DFT results

Within PBEsol + a Boltzmann size-effect model, B19 WIr (Pmma) (grain-boundary-free, perfectly rough surfaces (p = 0), orientationally averaged) (remark: not checked against measurements; its bulk resistivity comes from a calculation that missed its lab check) is found to have a thin-film resistivity at 295 K and 5 nm thickness of 17.9 μΩ cm, a thin-film resistivity at 295 K and 10 nm thickness of 14.0 μΩ cm, a thin-film resistivity at 295 K and 20 nm thickness of 12.0 μΩ cm and a thin-film resistivity at 295 K and 50 nm thickness of 10.8 μΩ cm.
rock-salt NbC (monocrystalline with (001) top facet, current flow along [110], zero surface specularity) was studied in r²SCAN + a Boltzmann size-effect model (remark: not checked against measurements; its bulk resistivity comes from a calculation that missed its lab check), where its thin-film resistivity at 295 K and 5 nm thickness equals 28.7 μΩ cm, its thin-film resistivity at 295 K and 10 nm thickness equals 26.6 μΩ cm and its thin-film resistivity at 295 K and 20 nm thickness equals 25.6 μΩ cm.
LuNi2Ge2 (I4/mmm) ((001) top surface, current in that plane and perpendicular to [100], single crystal with fully diffuse surfaces) was studied in r²SCAN + a Boltzmann size-effect model (remark: not checked against measurements; its bulk resistivity comes from a calculation that missed its lab check), where its thin-film resistivity at 295 K and 5 nm thickness equals 44.9 μΩ cm, its thin-film resistivity at 295 K and 10 nm thickness equals 38.1 μΩ cm and its thin-film resistivity at 295 K and 20 nm thickness equals 34.2 μΩ cm.
MgNiGe (Pnma) ((010) top surface, current in that plane and perpendicular to [100], single crystal with fully diffuse surfaces) was studied in r²SCAN + a Boltzmann size-effect model (remark: not checked against measurements; its bulk resistivity comes from a calculation that missed its lab check), where its thin-film resistivity at 295 K and 5 nm thickness equals 30.3 μΩ cm, its thin-film resistivity at 295 K and 10 nm thickness equals 24.4 μΩ cm and its thin-film resistivity at 295 K and 20 nm thickness equals 20.9 μΩ cm.